Simulation summary

With r2SCAN ΔSCF on r2SCAN+rVV10 geometries, we obtain for a C atom (bonded to 3 H and Si; one of 2 alike) of intact adsorbed SiMe2Cl2 on bare Ir(111) (coverage 0.98 per nm²) (remark: not checked against measurements; at best metastable, as a reacted form is lower) a core-level C 1s binding-energy shift (relative to C bonded to 3 H and Si in gaseous SiMe2Cl2, after adding the adsorbate-free surface's work function) of -1.04 eV, an initial-state part of the C 1s shift (relative to C bonded to 3 H and Si in gaseous SiMe2Cl2, after adding the adsorbate-free surface's work function) of 0.80 eV and a final-state (screening) part of the C 1s shift (relative to C bonded to 3 H and Si in gaseous SiMe2Cl2, after adding the adsorbate-free surface's work function) of -1.84 eV.
Calculations on a C atom (bonded to 2 H, C and Si) of intact adsorbed Si(nPr)Cl3 on surface-hydroxylated anatase TiO2(001) (4.7 OH_t/nm²) (areal coverage of 0.78 per square nanometer) with r2SCAN ΔSCF on r2SCAN+rVV10 geometries (remark: not checked against measurements; the real surface's full reconstruction is left out) yield a core-level C 1s binding-energy shift (relative to C bonded to 2 H, C and Si in gaseous Si(nPr)Cl3) of -1.14 eV, an initial-state part of the C 1s shift (relative to C bonded to 2 H, C and Si in gaseous Si(nPr)Cl3) of 0.06 eV and a final-state (screening) part of the C 1s shift (relative to C bonded to 2 H, C and Si in gaseous Si(nPr)Cl3) of -1.20 eV.
Calculations on a C atom (bonded to O and 2 C, and to N of the surface) of intact adsorbed hexafluoroacetylacetone (enol) on amorphous Si2N2O surface with NH2, OH and NH densities of 1.7, 3.4 and 3.4 nm⁻², respectively (areal coverage of 0.85 per square nanometer) with PBEsol ΔSCF on r2SCAN+rVV10 geometries (remark: not checked against measurements; one small patch, and a learned potential made the glass; the surface is metastable, as it has a lower form; at best metastable, as a reacted form is lower) yield a C 1s binding energy shift relative to C bonded to O and 2 C in gas-phase Hhfac (heavy-atom neighbors at 1.31, 1.36 and 1.52 Å) of -0.84 eV.
With PBEsol ΔSCF on r2SCAN+rVV10 geometries, we obtain for a C atom (bonded to H and 2 C, and to Ru of the surface; one of 4 alike) of intact adsorbed NiCp2 on Ru(0001) (clean surface) (areal coverage of 0.99 per square nanometer) (remark: not checked against measurements; partly dissociated, with a bond stretched by over 18%) a C 1s BE shift from C with 4 bonded H neighbors in CH4 vapor (WF of the adsorbate-free surface added) of -1.66 eV.
With r2SCAN ΔSCF on r2SCAN+rVV10 geometries, we obtain for a C atom (in C9H24N3Zr; bonded to 3 H and C; one of 3 alike) of the adsorbed product of the step O-H* + Zr(NEtMe)4 → O-Zr(NEtMe)3* + HNEtMe on hydroxylated monoclinic ZrO2(001), with 7.5 bridging OH per nm² (coverage 0.93 per nm²) (remark: not checked against measurements; the product may have lower forms) a shift in C 1s core-electron binding energy from that of C bonded to 3 H and C in gas-phase Zr(NEtMe)4 of -0.47 eV, an initial-state part of the C 1s shift (relative to C bonded to 3 H and C in gaseous Zr(NEtMe)4) of 0.60 eV and a final-state (screening) part of the C 1s shift (relative to C bonded to 3 H and C in gaseous Zr(NEtMe)4) of -1.07 eV.
Calculations on a C atom (in CHO2; bonded to H and 2 O) of the adsorbed product of the step OH* + HCOOH → O2CH* + H2O on hydroxylated (010) surface of β-Ga2O3 with OH densities of 5.8 nm⁻² (terminal) and 5.8 nm⁻² (bridging) (areal coverage of 0.73 per square nanometer) with r2SCAN ΔSCF on r2SCAN+rVV10 geometries (remark: not checked against measurements; the product may have lower forms; less sure, as electrons probably drifted into a level that the hole pulls down) yield a C 1s core-level shift relative to C bonded to H and 2 O in gas-phase HCOOH of -1.85 eV and a final-state (screening) contribution to the C 1s binding-energy shift relative to C bonded to H and 2 O in gaseous HCOOH of -1.84 eV.
Calculations on a C atom (bonded to 3 H and N; one of 2 alike) of intact adsorbed SiH3(NMe2) on Mo(110) (clean surface) (areal coverage of 0.89 per square nanometer) with r2SCAN ΔSCF on r2SCAN+rVV10 geometries (remark: not checked against measurements; at best metastable, as a reacted form is lower) yield a core-level C 1s binding-energy shift (relative to C bonded to 3 H and N in gaseous SiH3(NMe2), after adding the adsorbate-free surface's work function) of -1.40 eV, an initial-state part of the C 1s shift (relative to C bonded to 3 H and N in gaseous SiH3(NMe2), after adding the adsorbate-free surface's work function) of 1.00 eV and a final-state (screening) part of the C 1s shift (relative to C bonded to 3 H and N in gaseous SiH3(NMe2), after adding the adsorbate-free surface's work function) of -2.40 eV.
Calculations on a C atom (bonded to 3 H and N; C-N 1.45 Å; one of 2 alike) of intact adsorbed Ti(NMe2)4 on bare NiAl(110) (coverage 1.08 per nm²) with RPBE ΔSCF on r2SCAN+rVV10 geometries (remark: not checked against measurements; the hole is probably overscreened in this small cell; a charge-transfer final state, so the main line may lie higher) yield a core-level C 1s binding-energy shift (relative to C bonded to 3 H and N in gaseous Ti(NMe2)4, a mean over 8 such atoms, after adding the adsorbate-free surface's work function) of 0.24 eV.
With HSE06 ΔSCF on r2SCAN+rVV10 geometries, we obtain for a C atom (in C5H7O2; bonded to 3 H and C; one of 2 alike) of reacted acetylacetone (enol) (split into C5H7O2 (on N and Si) and H (on N)) on bare (0001) face of beta-Si3N4 (areal coverage of 0.67 per square nanometer) (remark: not checked against measurements; the surface is metastable, as it has a lower form; other products may be lower) a C 1s BE shift relative to the free Hacac molecule (C bonded to 3 H and C), 2-atom average of -1.01 eV.
With PBEsol ΔSCF on r2SCAN geometries, we obtain for the sulfur–vacancy pair in C (carbon) (Fd-3m) (charge 0, atom: C with 3 C at 1.51 to 1.57 Å and 1 S at 1.95 Å, 1.9 Å from the defect) (remark: such values missed their lab check; one k-point can split like atoms by about 0.3 eV) a C 1s core-level shift relative to the perfect crystal of -0.79 eV.
With PBEsol ΔSCF on r2SCAN+rVV10 geometries, we obtain for a C atom (in a molecule with no bond to the surface; bonded to H, 2 C and Mo; one of 12 alike) of intact adsorbed Mo(C6H6)2 on amorphous Al2O3 with 7.2 OH per nm² (coverage 0.90 per nm²) (remark: not checked against measurements; one small patch, and a learned potential made the glass; the surface is metastable, as it has a lower form) a core-level C 1s binding-energy shift (relative to C bonded to H, 2 C and Mo in gaseous Mo(C6H6)2) of -0.75 eV.
With PBEsol ΔSCF on r2SCAN+rVV10 geometries, we obtain for a C atom (in C11H10Co2O5; bonded to 2 C and 2 Co) of the adsorbed product of the step CCTBA → CO* + C11H10Co2O5* (CCTBA dissociates at its Co-C bond) on bare monoclinic HfO2(-111) (coverage 0.76 per nm²) (remark: not checked against measurements; the product may have lower forms) a core-level C 1s binding-energy shift (relative to C bonded to 2 C and 2 Co in gaseous CCTBA) of -0.69 eV.
With PBEsol ΔSCF on r2SCAN+rVV10 geometries, we obtain for a C atom (in C4F2; bonded to C, and to 4 Ta of the surface) of reacted hexafluorobutadiene (split into 4 × F (on Ta) and C4F2 (on Ta)) on Ta(110) (clean surface) (areal coverage of 0.81 per square nanometer) (remark: not checked against measurements; other products may be lower) a C 1s binding energy shift with respect to C bound to 2 F and another C in gaseous C4F6 (adsorbate-free surface's work function added) of -7.77 eV.
Calculations on a C atom (bonded to 2 C and Si) of intact adsorbed SiPh(OMe)3 on Cu(111) (clean surface) (areal coverage of 0.67 per square nanometer) with PBEsol ΔSCF on r2SCAN+rVV10 geometries (remark: not checked against measurements) yield a core-level C 1s binding-energy shift (relative to C bonded to 2 C and Si in gaseous SiPh(OMe)3, after adding the adsorbate-free surface's work function) of -0.59 eV.
With HSE06 ΔSCF on r2SCAN+rVV10 geometries, we obtain for a C atom (in C5H7NiO2; bonded to H and 2 C) of the adsorbed product of the step O-H* + Ni(acac)2 → O-Ni(acac)* + Hacac on (101) surface of α-cristobalite SiO2 with a single-silanol density of 4.9 nm⁻² (areal coverage of 0.61 per square nanometer) (remark: not checked against measurements; the product may have lower forms) a core-level C 1s binding-energy shift (relative to C bonded to H and 2 C in gaseous Ni(acac)2) of 0.54 eV.
Calculations on a C atom (bonded to 2 H, O and C) of gaseous butanol (BuOH) (one molecule in free space) with all-electron r2SCAN ΔSCF on r2SCAN+rVV10 geometries yield a C 1s binding energy shift relative to C bonded to 4 H in gas-phase CH4 of 1.22 eV.